Within r²SCAN, Zr5ZnSn3 in P63/mcm is found to have a shear modulus of 74 GPa and a Young's modulus of 183 GPa.